First-principles data

According to r2SCANh, sulvanite Cu3NbTe4 (P-43m) has a formation energy of -0.4 eV per atom.